First-principles data

Within PBEsol, vanadium iron oxide (VFeO$_{3}$) (space group #146) (remark: doubtful: it includes the strain energy of another functional's geometry) is found to have an E$_{form}$ of -1.84 eV per atom.
LiNbO3-type InFeO$_{3}$ was studied in PBEsol (remark: not the ground state; doubtful), where its E$_{form}$ equals -1.38 eV per atom.